Hg3CdTe2S2 in C2
functional: r2SCAN+rVV10
net magnetic moment: 0.00 μB/atom

Hg26BeS27 in F-43m
functional: HSEsol
net magnetic moment: 0.00 μB/atom

KC7Bi3 in P6/m
functional: r2SCAN+rVV10
net magnetic moment: 0.00 μB/atom

Sr2Ru2O7 in Fd-3m
functional: r2SCAN
net magnetic moment: 0.02 μB/atom

MgMo2Si2 in P4/mbm
functional: r2SCAN
net magnetic moment: 0.00 μB/atom

Cu3Re2O9 in P-1
functional: r2SCAN
net magnetic moment: 0.07 μB/atom

TiCoSi in Pnma
functional: PBEsol
net magnetic moment: 0.00 μB/atom

Sr6O5S in C2/m
functional: r2SCAN
net magnetic moment: 0.00 μB/atom

Ni2FeS3 in Imm2
functional: r2SCAN
net magnetic moment: 0.34 μB/atom

La2Y2O5Se in P-3m1
functional: r2SCAN
net magnetic moment: 0.00 μB/atom

Ti4Sn2C3 in P-3m1
functional: r2SCAN
net magnetic moment: 0.00 μB/atom

TaNi12Si3 in Im-3m
functional: PBEsol
net magnetic moment: 0.00 μB/atom

Be4ZrN4 in P4/nbm
functional: r2SCAN
net magnetic moment: 0.00 μB/atom

Ti2Ta3Re3N12 in P-62m
functional: r2SCAN
remark: the magnetic order is undecided
net magnetic moment: 0.06 μB/atom

Pb2Ac2O7 in Fd-3m
functional: r2SCAN+rVV10
net magnetic moment: 0.00 μB/atom

Sr7Nb6O21 in R-3
functional: r2SCAN
net magnetic moment: 0.00 μB/atom

Rb4SiO4 (rubidium orthosilicate) in I-4
functional: r2SCANh
net magnetic moment: 0.00 μB/atom

Cu10Sb3 in P63/m
functional: r2SCAN
net magnetic moment: 0.00 μB/atom

CdSc4Hf(AsO4)6 in C2
functional: r2SCAN
net magnetic moment: 0.00 μB/atom

LiCu3AlSbO6 in P-6c2
functional: r2SCAN
net magnetic moment: 0.00 μB/atom

Cu7S in P4/nmm
functional: r2SCAN+rVV10
net magnetic moment: 0.00 μB/atom

CuZn2GaTe4 in Pmn2_1
functional: r2SCAN
net magnetic moment: 0.00 μB/atom

Sc4Mg11Si in P-6m2
functional: r2SCAN
remark: the magnetic order is undecided
net magnetic moment: 0.17 μB/atom

ZnHfN2 in C2/m
functional: r2SCAN
net magnetic moment: 0.00 μB/atom